DFT results

We ran TPSS on hcp La (No. 194) (-0.8% biaxial strain in the (0001) plane) and found that its density of states within about 0.2 eV of the Fermi energy is 1.916 states/eV per atom and its mean Fermi velocity ⟨vF⟩ is 3.524 10⁵ m/s.

We ran DFT-PBEsol on PdCuSn8 (C222) and found that its density of states within about 0.2 eV of the Fermi energy is 0.401 states/eV per atom.

When corundum-type Ti2O3 (R-3c) (+3% biaxial strain in the (0001) plane) is calculated with DFT-PBEsol (remark: doubtful), the density of states within about 0.2 eV of the Fermi energy is 0.319 states/eV per atom.

When Hf4Zr3Sn (No. 25) (-1% uniaxial strain along [010]) is calculated with DFT-PBE, the density of states within about 0.2 eV of the Fermi energy is 0.910 states/eV per atom, the strain energy per atom is 0.994 meV per atom and the uniaxial stress (+ tensile, − compressive) is -1.491 GPa.

When Ga2Al2N2AsP (No. 3) (+1.5% biaxial strain in the (001) plane, other dimensions held) is calculated with DFT-PBE (remark: doubtful), the density of states within about 0.2 eV of the Fermi energy is 0.102 states/eV per atom.

When TaSnS2Se2 (No. 156) is calculated with DFT (LDA), the density of states within about 0.2 eV of the Fermi energy is 0.493 states/eV per atom.

When ordered Ta0.5Nb0.5Co2 (No. 216) (spins alternating (001) planes) is calculated with DFT-PBE, the density of states within about 0.2 eV of the Fermi energy is 1.541 states/eV per atom and the largest local spin magnetic moment μ_spin is 0.000 μB.

When MnFe3B4 (Pm) (-1% biaxial strain in the (001) plane) is calculated with DFT-PBEsol, the density of states within about 0.2 eV of the Fermi energy is 0.612 states/eV per atom, the spin polarization near the Fermi level is -68.51 %, the largest local spin magnetic moment μ_spin is 1.584 μB, the strain energy per atom is 2.518 meV per atom and the mean biaxial stress (tension positive) is -4.901 GPa.

When VGaP (No. 189) is calculated with DFT-PBEsol, the density of states within about 0.2 eV of the Fermi energy is 0.726 states/eV per atom.

When Sr2FeCoO6 (P4/mmm) is calculated with DFT-PBE, the density of states within about 0.2 eV of the Fermi energy is 0.346 states/eV per atom, the spin polarization near the Fermi level is -54.05 % and the largest local spin magnetic moment μ_spin is 2.708 μB.

When Ge6O (No. 162) is calculated with rev-vdW-DF2, the density of states within about 0.2 eV of the Fermi energy is 0.502 states/eV per atom.

When Zr2NiZnAl2 (C2/m) is calculated with DFT-PBE, the density of states within about 0.2 eV of the Fermi energy is 0.733 states/eV per atom.

When InTe (No. 225) (at 1 GPa) is calculated with AM05, the density of states within about 0.2 eV of the Fermi energy is 0.448 states/eV per atom.

When VSnSe4 (No. 164) is calculated with PBE+D3(BJ), the density of states within about 0.2 eV of the Fermi energy is 0.432 states/eV per atom, the spin polarization near the Fermi level is 69.43 %, the Hill shear modulus is 18.70 GPa, the Hill Young's modulus EH is 48.81 GPa, the second-order elastic constant C11 is 98.64 GPa and the second-order elastic constant C12 is 36.83 GPa.

When ordered NbAs0.5P0.5 (No. 44) (+3% uniaxial strain along [010]) is calculated with DFT-PBEsol, the density of states within about 0.2 eV of the Fermi energy is 0.172 states/eV per atom, the strain energy per atom is 9.258 meV per atom and the uniaxial stress (+ tensile, − compressive) is 6.220 GPa.

We ran WC on ordered Pt3Sb0.5As0.5 (No. 107) (remark: doubtful) and found that its density of states within about 0.2 eV of the Fermi energy is 0.385 states/eV per atom.